{"formula": "monoclinic BaHOAt", "sg": "No. 12", "xc": "DFT (PBEsol)", "isotropic shear modulus μ (Hill approximation) [GPa]": 4.28, "Hill-averaged Young's modulus [GPa]": 11.96, "highest phonon frequency at q = 0 for the cell used in the calculation [cm^-1]": 3618, "polycrystalline Poisson's ratio ν (Hill average)": 0.396, "longitudinal wave speed c_L in a polycrystal [km/s]": 2.134, "polycrystalline transverse sound velocity [km/s]": 0.886}
{"formula": "Ge5Si3", "sg": "R3m", "case": "-1.2% uniaxial strain along [11-20]", "xc": "DFT (PBEsol)", "frequency of the lowest Γ-point optical mode (negative values denote imaginary frequencies) [cm^-1]": 56.35}
{"formula": "tetragonal ordered Mg0.2Zn0.8S0.2Te0.8", "sg": "No. 82", "xc": "MACE-MPA-0 (machine-learned potential)", "formation energy from the elements [eV atom⁻¹]": -0.61}
{"formula": "zinc-blende boron nitride", "case": "+3.6% [111] uniaxial strain, lateral dimensions fixed", "xc": "DFT-LDA", "theoretical E_g [eV]": 4.33, "measured": "unstrained BN (zincblende, F-43m): band gap = 6.4 eV (300 K, indirect)"}
{"formula": "orthorhombic Gd-Mn-Fe compound Gd2MnFe2", "sg": "No. 71", "case": "P = 5 GPa", "xc": "DFT (PBEsol)", "longest center-to-vertex distance in the Gd coordination polyhedron [Å]": 3.244, "(V − V_0)/V_0 [%]": -4.150}
{"formula": "tetragonal scandium nickel phosphide (ScNi2P2)", "sg": "No. 139", "xc": "optPBE-vdW", "formation energy from the elements [eV atom⁻¹]": -0.90}
{"formula": "BaInSiF", "sg": "P4/nmm", "xc": "v2-sregTM", "theoretical E_g [eV]": 0.00}
{"formula": "TaB4", "sg": "P63/mmc", "xc": "HSE06 hybrid DFT", "remark": "doubtful: it includes the strain energy of another functional's geometry", "formation energy from the elements [eV atom⁻¹]": -0.26}